Within HSE06 on r2SCAN+rVV10 geometries, the rutile modification of SnO2 (P42/mnm phase, no external stress) (remark: not checked against measurements) is found to have a calculated electronic band gap of 2.91 eV.

The reaction SiHCl(g) → SiHCl* (addition to dangling bonds; the Si atom bridges the two sites) at two bonded surface atoms (bare Si and bare C) on otherwise H-covered 4H-SiC(11-20) (lateral cell area of 1.07 nm²) was studied in r2SCAN+rVV10 (remark: not checked against measurements), where its product energy referenced to the separated reactants equals -2.98 eV.

Within r2SCAN-D4//ωB97X-D3(BJ), the reaction FeOCl(g) + e⁻ → FeO⁺(g) + Cl⁻(g) + e⁻ (remark: not checked against measurements; a ground state's spin is unsure) is found to have a 0 K thermochemical limit for the reaction of 9.16 eV.

Within RPBE + harmonic transition-state theory on rescaled r2SCAN geometries and vibrations, S diffusing interstitially in Mo (molybdenum) (space group Im-3m) (at 1 bar S2, assuming a dilute solution and no compound formation) (remark: not checked against measurements; the barrier differs much at the rougher settings that chose the path) is found to have a log10 permeability in atoms/(m·s) at 100 °C of -33.0, a log10 permeability in atoms/(m·s) at 400 °C of -10.9 and a log10 permeability in atoms/(m·s) at 800 °C of -0.6.

Within RPBE + defect scattering theory, a Si substitutional on Al (SiAl) in CuAl (space group C2/m) (Al site, Wyckoff position 4i, nearest neighbor Cu at 2.43 Å, β = 125°) (remark: not checked against measurements) is found to have an orientationally averaged specific residual resistivity (dilute limit) of 2.44 μΩ cm per at.%.

the Σ3 (11-1)/(-1-15)[1-10] asymmetric tilt grain boundary in CsCl-type IrAl was studied in RPBE (remark: not checked against measurements), where its separation work equals 3.55 J/m^2.

Within PBE0-D3(BJ)/SMD//B3LYP-D4, the aqueous cleavage of the Si-N bond of Si(NH2)3-NHSiH3 (a cluster model of silicon nitride) by water (helped by H2SO4) (3 further explicit waters, etchant at 1 mol/L, its parts already together, associative path) (remark: this method missed its lab check; probably overstates the barrier, as another protonated group would leave first; another path, with a much lower barrier, may be taken instead; ωB97M-V's Si-N barriers are far below those from measured etch rates) is found to have a Gibbs free energy barrier at 25 °C (largest rise from the reactants or any preceding minimum) of 42.5 kJ mol⁻¹ and a log10 of the per-bond transition state theory rate in s⁻¹ at 25 °C with 1 M preformed etchant complex of 5.4.

Within transition-state theory on optB88-vdW//r2SCAN+rVV10, the reaction C2H3O2* → CH3* + CO2 at a full inhibitor layer of acetic acid (bound by AcOH → C2H3O2* + ½ H2; 7.4 per nm²) on bare W(110) slab (slab cell with a surface area of 1.48 nm²) (remark: r2SCAN+rVV10 missed its lab check on layers' densities and losses; a higher saddle may lie on the way; with estimated vibrations) is found to have an Arrhenius Ea of the forward reaction at 250 °C of 3.28 eV, a log10(kf/s⁻¹) at 250 °C of -18.3 and a log10 of the back-reaction rate constant in s⁻¹ at 250 °C of 10.3.

Within PBEsol on r2SCAN geometries, Ag in solid solution in TaC (tantalum carbide) (space group Fm-3m) (chemical-potential range limited by precipitation of the pure elements or by vacancies forming spontaneously, without other compounds as competing phases) (remark: not checked against measurements) is found to have an equilibrium Ea for interstitial diffusion from the ground-state site, Ta-rich of 8.49 eV and an equilibrium Ea for interstitial diffusion from the ground-state site, C-rich of 8.92 eV.

Within HSE06 on r2SCAN geometries, an O atom (bonded to 2 In, 1 Ga and 1 Zn at 1.88 to 2.60 Å) in In-Ga-Zn oxide (amorphous, 2:1:1 metal atomic ratio) (quenched sample no. 7, free of defects) (remark: such values missed their lab check; a learned potential made the glass; the sign means little, as η is near 1) is found to have a nuclear quadrupole coupling constant C_Q of ¹⁷O of 2.65 MHz.

Li13Sn5 (space group P-3m1) (cell and coordinates from the r²SCAN meta-GGA) was studied in HSE06 + Boltzmann transport with a constant mean free path (remark: the same calculation in r2SCAN missed its lab check; so anisotropic that a polycrystal's value can lie far from the mean), where its ordinary Hall coefficient for B ∥ a and ωcτ ≪ 1 at 295 K (RH < 0 for electrons) equals 5.01 ×10⁻¹⁰ m³/C, its 295 K low-field ordinary Hall coefficient (B along c, electrons negative, holes positive) equals 2.52 ×10⁻¹⁰ m³/C and its ordinary Hall coefficient R0 in the weak-field limit at 295 K, averaged over directions (negative for electron-like carriers) equals 4.18 ×10⁻¹⁰ m³/C.

Within DFT (r2SCAN), Ga-site Tc in monoclinic gallium oxide (Ga sublattice position coordinated by 4 O atoms, mean separation 1.84 Å, total spin magnetization 1 μB (charge state +3), 2 μB (charge state +2), metastable state of the +2 defect) (remark: such values missed their lab check) is found to have a free-to-bound emission linewidth at 0 K (electron capture in charge state +3) of 0.54 eV.

Within RPBE ΔSCF on r2SCAN+rVV10 geometries, a surface Ti atom (bonded to 3 N and 3 F; 1.3 Å below the surface's top heavy atom; one of 12 alike) of TiN(111), with a full layer of F in the places of the next N (remark: its lab check passed, but had no case like this; an idealized termination; its calibration, in a metal, may not carry over) is found to have a Ti 2p3/2 BE (vs. EF, one-point calibration to experiment) of 454.57 eV.

a single Ru adatom on Ta(110) with Ga in a quarter of its top layer was studied in DFT-PBEsol (remark: not checked against measurements; the added element's arrangement is assumed), where its lowest-barrier direction's hop activation energy equals 1.216 eV and its adatom–surface atom exchange barrier, Eex equals 0.824 eV.

[Sn(C5H7O2)(OH)3(H2O)](aq) (distorted octahedral, singlet, ligand bound by 2 carbonyl O; ligand, in any protonation state: acetylacetonate) was studied in ωB97M-V/SMD//B3LYP-D4 with no outer waters, where its lowest Wiberg bond order from Sn to the ligand's carbonyl O equals 0.40, its highest Wiberg bond order from Sn to the ligand's carbonyl O equals 0.41, its min. Sn–O(hydroxo) Wiberg bond order (WBO) equals 0.60, its max. WBI(Sn–OH) equals 0.61 and its tin–water Wiberg bond order (WBO) equals 0.26.

Within DFT (r2SCAN), Al substituting for Co at the symmetric Σ3 [1-10] tilt grain boundary with (112) boundary plane in fluorite CoSi2 (1.04 nm² per solute atom) (remark: not checked against measurements) is found to have a ΔE_seg for the lowest-energy segregation site, bulk CoSi2 substitutional reference (negative = attractive) of -0.59 eV.